Calculated properties

formula & symmetry & theory & result \\
\hline
CaZn$_{2}$ & P6$_{3}$/mmc & r2SCAN & ρ × λ (worst axis) 15.3 ×10⁻¹⁶ Ω m² \\
CaCuGa$_{4}$ & Cmcm & r2SCAN & ratio of absorption cross-section to particle volume for a small sphere suspended in water at wavelengths of 400 to 700 nm 11 μm²/μm³; ratio of absorption cross-section to particle volume for a small sphere suspended in water at wavelengths of 700 to 1350 nm 2.9 μm²/μm³ \\
Ca$_{5}$MoN$_{5}$ & Pbcm & r2SCAN & average partial charge on calcium by Bader partitioning 1.40 e; average partial charge on molybdenum by Bader partitioning 2.04 e; average partial charge on nitrogen by Bader partitioning -1.75 e \\
Na$_{4}$ZnTeO$_{6}$ & C2 & r2SCAN & electron density-of-states effective mass 0.41 mₑ; 300 K effective density of conduction-band states N$_{C}$ 6.5e+18 cm⁻³; splitting between the lowest and second-lowest conduction bands 3.84 eV; hole effective mass m$_{h}$* 11 mₑ; m*$_{DOS}$,h 19 mₑ; effective density of states for holes at T = 300 K 2e+21 cm⁻³ \\